DFT results

| Formula | Space group | Method | Highest phonon frequency [cm-1] | Highest longitudinal phonon frequency at gamma [cm-1] | Mean phonon frequency [cm-1] | Debye temperature of the mean phonon frequency [K] | Widest phonon gap [cm-1] | Zero point energy [meV/atom] |
|---|---|---|---|---|---|---|---|---|
| SrAlSiN3 | P21 | r2SCAN meta-GGA | 1047 | 1047 | 474 | 909 | 30 | 88.1 |
| BaSrMg₂F₈ | No. 82 | r2SCAN meta-GGA | 599 | 599 | 249 | 477 | 100 | 46.3 |